[r²SCAN] ZrAg4Zn5 (P4/mmm): CIE L* = 81, CIELAB a* (+ red, − green) = 9, b* value = 9, chroma C* = 13
[r²SCAN] Co2SiZn (Fm-3m, no. 225): CIE L* = 75, CIELAB a* (+ red, − green) = -1, b* value = 6, chroma C* = 6
[r²SCAN] BaPdPt2Ga4 (R-3m): CIE L* = 82, CIELAB a* (+ red, − green) = -1, b* value = 25, chroma C* = 25
[r2SCAN+rVV10] Bi6Ni2Pt (P-31m, no. 162): CIE L* = 88, CIELAB a* (+ red, − green) = -2, b* value = 1, chroma C* = 2
[r²SCAN] B2Cr2Sc (I4/mmm, no. 139): CIE L* = 81, CIELAB a* (+ red, − green) = -2, b* value = -1, chroma C* = 2
[r²SCAN] AlGa2Hf (I-4m2, no. 119): CIE L* = 77, CIELAB a* (+ red, − green) = -2, b* value = -7, chroma C* = 8
[r²SCAN] Cu4Nb3Si4 (Immm, no. 71): CIE L* = 76, CIELAB a* (+ red, − green) = 0.00, b* value = 0.00, chroma C* = 1
[r²SCAN] Cr2MnCo (F-43m): CIE L* = 80, CIELAB a* (+ red, − green) = 0.00, b* value = 0.00, chroma C* = 0.00
[r²SCAN] Au4GaMg2Sn (R-3m, no. 166): CIE L* = 91, CIELAB a* (+ red, − green) = -1, b* value = -1, chroma C* = 1
[r2SCAN+rVV10] PtSe3Te4Y8 (R-3m, no. 166): CIE L* = 60, CIELAB a* (+ red, − green) = 3, b* value = 8, chroma C* = 8
[r²SCAN] Au4In2LaSc (R-3m, no. 166): CIE L* = 82, CIELAB a* (+ red, − green) = 2, b* value = 11, chroma C* = 11
[r²SCAN] NbTa4 (I4/m, no. 87): CIE L* = 70, CIELAB a* (+ red, − green) = 9, b* value = -4, chroma C* = 10
[r²SCAN] Ag6Al4Sr (P-6m2, no. 187): CIE L* = 85, CIELAB a* (+ red, − green) = 4, b* value = 2, chroma C* = 4
[r²SCAN] AgGe2MgSr (I-4m2, no. 119): CIE L* = 72, CIELAB a* (+ red, − green) = -2, b* value = -1, chroma C* = 2
[r²SCAN] HfCuGa5 (P4/mmm): CIE L* = 84, CIELAB a* (+ red, − green) = 0.00, b* value = 2, chroma C* = 2
[r²SCAN] CaCo4Ge6 (I-42m, no. 121): CIE L* = 78, CIELAB a* (+ red, − green) = -3, b* value = 3, chroma C* = 4
[r²SCAN] La5NiZn4 (P4/mmm, no. 123): CIE L* = 82, CIELAB a* (+ red, − green) = -6, b* value = 1, chroma C* = 6
[r²SCAN] La2RhPt3Sb4 (P-4m2): CIE L* = 76, CIELAB a* (+ red, − green) = -3, b* value = 5, chroma C* = 6
[r2SCAN+rVV10] AuBa2Pt3Sb4 (P-4m2, no. 115): CIE L* = 73, CIELAB a* (+ red, − green) = 2, b* value = 2, chroma C* = 3
[r²SCAN] Pd2Y3 (R-3, no. 148): CIE L* = 79, CIELAB a* (+ red, − green) = -2, b* value = 9, chroma C* = 10
[r²SCAN] RuZnZr2 (P4/mmm, no. 123): CIE L* = 79, CIELAB a* (+ red, − green) = -1, b* value = 6, chroma C* = 6
[r²SCAN] CuMg2Pd3 (P4/mmm, no. 123): CIE L* = 82, CIELAB a* (+ red, − green) = 2, b* value = 4, chroma C* = 5
[r²SCAN] Ag5Al4 (I4/mmm): CIE L* = 86, CIELAB a* (+ red, − green) = 4, b* value = 1, chroma C* = 4
[r²SCAN] Cu4GaSc5 (P4/mmm, no. 123): CIE L* = 71, CIELAB a* (+ red, − green) = 2, b* value = 8, chroma C* = 8